hexagonal CuPtSr₂As₂ in P6̄m2 was studied in GGA-PBEsol (remark: doubtful), where its ab-plane electron-phonon resistivity at 300 K equals 28.87 μΩ-cm and its electron mean free path λ (300 K) equals 6.801 nm. Within PET-OMat-S (machine-learned potential), rhombohedral ReKCl₆ in R3̄ (remark: doubtful: it relaxed to a cell whose proportions differ from the given one's by over 8%) is found to have a C44 of 4.21 GPa, a Hill-averaged Poisson ratio of 0.348, a longitudinal sound speed in the polycrystalline material of 1.758 km/s, a transverse elastic wave velocity in the polycrystal of 0.848 km/s and a Debye temperature (elastic) of 91.46 K. Within r²SCAN, tetragonal NiIrSi₄ in P4/mmm is found to have a cell volume per atom of 14.1 A^3/atom. triclinic InB₄PSb₂As₂ in P1 was studied in HSE, where its theoretical bandgap energy equals 1.43 eV. tetragonal TaSi in I4₁md (at the lattice parameters of TaAs) was studied in r2SCAN+SOC, where its theoretical bandgap energy equals 0.00 eV. Within PET-OMat-S (machine-learned potential), orthorhombic ordered Mg₀.₂₅Cd₀.₇₅O in Cmmm is found to have a cell volume per atom of 12.7 A^3/atom. YInGa2N4 in I-4 was studied in MS2, where its theoretical minimum direct band gap equals 1.576 eV. Within r²SCAN, monoclinic Ga₂Y₂Se in C2/m is found to have a cell volume per atom of 22.3 A^3/atom. Within PET-OMat-S (machine-learned potential), CaHfCu2 in P4/mmm is found to have a C44 of 28.98 GPa, a Hill-averaged Poisson ratio of 0.294, a longitudinal sound speed in the polycrystalline material of 3.835 km/s, a transverse elastic wave velocity in the polycrystal of 2.073 km/s and a Debye temperature (elastic) of 256.2 K. Al6Sn5 in R-3c was studied in HSE, where its cell volume per atom equals 25.0 A^3/atom. HfTaCd in P4/nmm was studied in GGA-PBEsol, where its ab-plane ρ × λ equals 11.10 10⁻¹⁶ Ω m², its c-axis resistivity scaling figure of merit (ρ0λ) equals 30.98 10⁻¹⁶ Ω m², its Hill-averaged Poisson ratio equals 0.332, its longitudinal sound speed in the polycrystalline material equals 3.584 km/s, its transverse elastic wave velocity in the polycrystal equals 1.798 km/s and its Debye temperature (elastic) equals 222.2 K. AgCu2Zn4 in I4/mmm was studied in WC, where its density of electronic states g(E) within roughly 0.2 eV on either side of the Fermi level equals 0.218 states/eV per atom.